1. (11-20)-oriented Hf2 Ni1 Pt1 Si2 surface (R3m, #160), 8.3 Å slab: HSE12s theoretical minimum direct band gap 0.341 eV
2. (100)-oriented Cl1 I1 Pb1 surface (P4/nmm, #129), 11.8 Å slab: GGA-PBEsol VBM depth below vacuum 6.78 eV
3. ScZn2 (P-62m): rMS-RPBEl average DOS within approximately ±0.4 eV of the Fermi level 0.509 states/eV per atom
4. (11-20)-oriented Sb1 Sc2 Te1 surface (P63/mmc, #194), 10.2 Å slab: GGA-PBEsol specific surface energy 1.00 J/m2
5. Al2 Ni1 Ru2 Ti1 (P4mm, #99), gallium incorporated on the aluminum sublattice (Ga_Al) (next to 5 Al, 4 Ni, 4 Ru and 1 Ti), site fraction 1/8: HSE average DOS within approximately ±0.4 eV of the Fermi level 0.257 states/eV per atom
6. (001)-oriented Bi1 O6 Pb2 Ru1 surface (P21/c, #14), 16.6 Å slab: vdW-DF2 (remark: not the ground state) average DOS within approximately ±0.2 eV of the Fermi level 0.205 states/eV per atom, spin polarization ratio near the Fermi energy 7.97 %, largest atomic spin magnetic moment 1.814 μB
7. (11-20)-oriented Co2 La1 surface (P6/mmm, #191), 7.8 Å slab: r²SCAN net magnetization 0.82 μB/atom
8. Nb4 S2 Se2 Ta1 (C2/m, #12): PET-OMat-S (machine-learned potential) modulus of rigidity (Hill average) 63.93 GPa, Young's modulus E in the Hill approximation 163.6 GPa, Poisson's ratio from the Hill-averaged bulk and shear moduli 0.280, polycrystalline P-wave velocity 5.165 km s⁻¹, polycrystalline shear wave velocity 2.857 km s⁻¹, elastic Debye temperature θD 360.0 K